Simulation summary

## bare Cu(111), ordered monolayer of the thiol C12H10S (R-SH → RS* + ½ H2, R = biphenyl-4-yl), 4.55 molecules per nm², 2 per cell
r²SCAN+rVV10 on rev-vdW-DF2 geometries results
remark: this kind of calculation missed its lab check; without the metal adatoms that real thiolates bind; such changes were mostly too negative
change in work function on coating: -1.46 eV

## free-standing HfO2 slab (parent phase: monoclinic P21/c, orientation: (110), cation layers: 8), 2 O per face in a 38 Å² surface unit cell, each replaced with 2 F
r²SCAN on r²SCAN+rVV10 geometries results
remark: not checked against measurements
surface energy (mean of both faces, relative to the crystal and free HF and H2O at 0 K): -0.36 J/m2
energy relative to the bulk monoclinic (P21/c) phase and free HF and H2O at 0 K: -106.2 meV per cation
energy change from the bare film (per O replaced by 2 F, taking up HF and giving off H2O, negative if favorable): -2.390 eV
magnitude of the difference between its faces' vacuum levels: 0.00 eV